Computed values

We ran harmonic transition-state theory on RPBE//rev-vdW-DF2 on HCOOH* + F* -> HCOO* + HF* on Ir (211) (remark: a lower minimum than the products' lies just after the saddle; the saddle is mainly another motion than the bond's breaking) and found that its log10(k_rev/s⁻¹) at 300 °C, per site at unit coverages is 7.0.
We ran harmonic transition-state theory on r2SCAN+rVV10//rev-vdW-DF2 on the reaction Mo((CH3)3CN)2Cl2* + AlH3* → Mo((CH3)3CN)2Cl* + AlH3Cl* on Mo(110) (remark: the same calculation in rev-vdW-DF2 missed its lab check on barriers; a bond is so stretched that an adsorbate may be little more than its pieces; a lower path, on which other bonds change too, may exist; a lower minimum than the products' lies just after the saddle; the barrier may be far too high, as the path may not begin at the reactant's lowest pose) and found that its log10(k_rev/s⁻¹) at 300 °C, per site at unit coverages is 7.5.
When the reaction Al(N(CH3)3)* → Al* + N(CH3)3* on Rh(111) precovered with 9.9 AlCl per nm² (1.01 nm² cell) is calculated with harmonic transition-state theory on RPBE//rev-vdW-DF2 (remark: the layer rearranges into a higher form than its reference, and a lower one may exist; the saddle has no imaginary mode on a rigid slab; the surface itself rearranges; may be too fast, as any rise to the separated fragments isn't counted), the log10(k_rev/s⁻¹) at 300 °C, per site at unit coverages is 1.8.
When splitting of chemisorbed SiF2I2 into adsorbed SiFI2 and a fluorine adatom on Si-terminated WSi2(112) with the tetragonal structure is calculated with harmonic transition-state theory on rev-vdW-DF2 (remark: this method missed its lab check on barriers; the surface itself rearranges; a lower path, on which other bonds change too, may exist), the log10(k_rev/s⁻¹) at 300 °C, per site at unit coverages is -5.8.
We ran harmonic transition-state theory on RPBE//rev-vdW-DF2 on the H2* → 2 H* step over Ru(0001) with ethylcyclopentadienyl (EtCp) preadsorbed at 1.3 ligands/nm² (1.59 nm² cell) and found that its log10(k_rev/s⁻¹) at 300 °C, per site at unit coverages is 10.9 and its decadic logarithm of the reactive sticking coefficient at 300 °C in the absence of blocking by the layer is -0.5.
We ran harmonic transition-state theory on rev-vdW-DF2 on the reaction Al(CH3)2* → Al(CH3)* + CH3* on Al/Ni-terminated NiAl(110) precovered with 6.4 CH per nm² (0.94 nm² cell) (remark: this method missed its lab check on clean surfaces' barriers; the layer rearranges into a lower form than its reference; the layer has a lower arrangement that the search missed) and found that its log10(k_rev/s⁻¹) at 300 °C, per site at unit coverages is 11.2.
When the reaction CH3CH2CH2CH3* → CH3CH2CH2CH2* + H* on Al-terminated γ-TiAl(110) is calculated with harmonic transition-state theory on r2SCAN+rVV10//rev-vdW-DF2 (remark: the same calculation in rev-vdW-DF2 missed its lab check on barriers; a lower minimum than the products' lies just after the saddle; the slab's lower magnetic state isn't used), the log10(k_rev/s⁻¹) at 300 °C, per site at unit coverages is 1.6.
We ran harmonic transition-state theory on r2SCAN+rVV10//rev-vdW-DF2 on the reaction Ti(N(CH3)2)2* → Ti(CH3NCH2)(N(CH3)2)* + H* on Al-terminated Al3Ti(110) (remark: the same calculation in rev-vdW-DF2 missed its lab check on barriers; may include the slab's own magnetism; the program warned about an electronic state; the barrier may be too low, as DFT didn't follow the whole path) and found that its log10(k_rev/s⁻¹) at 300 °C, per site at unit coverages is 9.1.
We ran harmonic transition-state theory on optB88-vdW//rev-vdW-DF2 on the reaction MoH2Cp2* + H* → MoHCp2* + H2* on Si-terminated hexagonal MoSi2(10-11) (remark: the same calculation in rev-vdW-DF2 missed its lab check on barriers; the surface itself rearranges) and found that its log10(k_rev/s⁻¹) at 300 °C, per site at unit coverages is 1.7.
When the NH3* + Br* -> NH2* + HBr* step on the Al-terminated Al3Ta(110) slab is calculated with harmonic transition-state theory on r2SCAN+rVV10//rev-vdW-DF2 (remark: the same calculation in rev-vdW-DF2 missed its lab check on barriers), the log10(k_rev/s⁻¹) at 300 °C, per site at unit coverages is 9.2.
When the reaction Mo((CH3)3CNH)((CH3)3CN)(NH2)* → Mo((CH3)3CNH)((CH3)3CN)(NH)* + H* on Mo/N-terminated β-Mo2N(001) is calculated with harmonic transition-state theory on r2SCAN+rVV10//rev-vdW-DF2 (remark: the same calculation in rev-vdW-DF2 missed its lab check on barriers), the log10(k_rev/s⁻¹) at 300 °C, per site at unit coverages is 2.0.
When dissociation of adsorbed SiI3N(CH3)2 into SiI2N(CH3)2* and I* on Si-terminated TaSi2(10-12) is calculated with harmonic transition-state theory on RPBE//rev-vdW-DF2 (remark: the surface itself rearranges), the log10(k_rev/s⁻¹) at 300 °C, per site at unit coverages is -2.0.
We ran harmonic transition-state theory on rev-vdW-DF2 on the reaction Ti(CH3)Cl3* → Ti(CH3)Cl2* + Cl* on Si-terminated C54-TiSi2(111) (remark: this method missed its lab check on barriers; a pose that displaces a surface atom is lower) and found that its log10(k_rev/s⁻¹) at 300 °C, per site at unit coverages is 8.0.
When the reaction tmeda* → CH3N(CH3)CH2CHN(CH3)CH3* + H* on Al/Co-terminated CoAl(110) (tmeda: tetramethylethylenediamine) is calculated with harmonic transition-state theory on RPBE//rev-vdW-DF2 (remark: the barrier may be too low, as DFT didn't follow the whole path), the log10(k_rev/s⁻¹) at 300 °C, per site at unit coverages is 4.9 and the log10 of the reactive sticking probability at 300 °C is -13.6.
We ran harmonic transition-state theory on r2SCAN+rVV10//rev-vdW-DF2 on scission of NH2* into NH* and H* on the (011) face of PtSi terminated by Si (axes b < a < c) (remark: the same calculation in rev-vdW-DF2 missed its lab check on barriers; the surface itself rearranges) and found that its log10(k_rev/s⁻¹) at 300 °C, per site at unit coverages is 2.8.
When the reaction H2* → 2 H* on N-terminated ε-TaN(10-11) is calculated with harmonic transition-state theory on RPBE//rev-vdW-DF2 (remark: it probably has a faster way to split; no saddle, as the path falls straight to the products; a reactant or product has no intact minimum), the log10(k_rev/s⁻¹) at 300 °C, per site at unit coverages is 3.0.